1. Ir₉ScTi₂ (No. 123): BLYP near-Fermi-level density of states (DOS, window half-width ≈ 0.4 eV) 0.841 states/eV per atom